Calculated properties

Formula  Symmetry  Theory  Computed band-gap energy [eV]
TaV$_2$Ni$_6$Cd$_3$  Cmmm, No. 65  BEEF-vdW  0.00
RhAu$_4$  Immm, No. 71  PBEsol+DMFT  0.00